Computed values

Q: What does HSE06 hybrid DFT give for C interstitial near the interface of SiO2 on the (0001) and (000-1) faces of 4H-SiC, model 3 (3.6 Å into the 4H-SiC from interface 2, the C face, (000-1), of 4H-SiC against SiO2, bonded to 1 C + 3 Si at charge +2, bonded to 1 C + 3 Si at charge -2) (remark: one site in one model)?
A: The net spin moment, q = +2 is 0.00 μ_B, the distance from the C atom to its nearest bonded neighbour, C, charge state +2 is 1.245 Å and the IAO partial charge on C (charge state +2) is -0.55 e.